DFT results

Compound; Symmetry; System; Functional; Result
monoclinic CmS₂Br₂; No. 12; -; r2SCAN+rVV10; "hole mass (at 5° from c) 8.4 m_e; hole mass (along b) 25 m_e"
orthorhombic LaRu₂SiC; No. 63; -; r2SCAN; "electrons per atom (filled shells, La 5d) 2.1; electrons per atom (filled shells, La 4f) 0.2; band centre from the Fermi level (filled shells, La 4f) -2.15 eV; electrons per atom (filled shells, Ru 4d) 7.2; band centre from the Fermi level (filled shells, Ru 4d) -2.74 eV; electrons per atom (filled shells, Si 3p) 2.8"
rhombohedral Y₆TeS₁₂; No. 148; -; r2SCAN; "nearest neighbours (Te–S) 2.55 Å; nearest neighbours (Y–S) 2.67 Å"
rhombohedral Li₂MgSnBr₆; No. 146; -; r2SCAN+SOC; "valence spin splitting 55 meV; conduction spin splitting 11 meV; conduction spin splitting coefficient α 0.13 eV Å"
monoclinic Au₈GeSb₂; No. 12; antimony-121 Mössbauer spectra; r2SCAN; "isomer shift against InSb (Sb) -3.54 mm/s; quadrupole coupling (Sb) -1.40 mm/s; field gradient Vzz (Sb) 3.20 ×10²¹ V/m²; field gradient's asymmetry (Sb) 0.68"
tetragonal Mn₂Ni₉In; No. 123; -; r2SCAN; "site moments (Mn) 3.54 μB; site moments (In) -0.03 μB"
tetragonal AcMgHgH; No. 129; -; r2SCAN; resistivity times mean free path along worst axis 39.2 ×10⁻¹⁶ Ω m²
BaMg2ZnSe4; Cmcm; -; r2SCAN+rVV10; hydrostatic bulk modulus 54.0 GPa